Simulation summary

NaCaBiSe3 (space group Cm) (gap: HSE06, wavelength: 1550, thickness: 500) was studied in r2SCAN+rVV10 with independent particles and HSE06's gap, at 1550 nm, where its sub-direct-gap refractive index n(1550 nm) equals 3.04 and its optical birefringence at λ = 1550 nm (provided ħω is below the direct bandgap) equals 0.481. Within r2SCAN with independent particles and G0W0's gap, at 1550 nm, KNaB10C2 (space group I4mm) (gap: G0W0, wavelength: 1550, thickness: 500) is found to have a sub-direct-gap refractive index n(1550 nm) of 2.36 and an optical birefringence at λ = 1550 nm (provided ħω is below the direct bandgap) of 0.065. Mg5TaO3N3 (space group Cm) (gap: HSE06, wavelength: 1550, thickness: 500) was studied in r2SCAN+rVV10 with independent particles and HSE06's gap, at 1550 nm, where its sub-direct-gap refractive index n(1550 nm) equals 2.29 and its optical birefringence at λ = 1550 nm (provided ħω is below the direct bandgap) equals 0.236.